Calculated properties

* TlCdRhF6 (P312): HSE06 theoretical energy gap 4.1 eV
* Ba3Sb2O8 (R-3m), -1.2% biaxial strain in the (0001) plane: DSH theoretical energy gap 6.5 eV
* Ca1 Pt2 Sr1 Zn1 (Imm2): r²SCAN+rVV10 density of states N(E) averaged over approximately E<sub>F</sub> ± 0.2 eV 0.401 states/eV per atom
* wurtzite BeO (P6<sub>3</sub>mc), -1% uniaxial strain along [1-100]: SG4 static k value 7; vs measured: unstrained BeO (P63mc): static permittivity = 6.7 (at 1 GHz)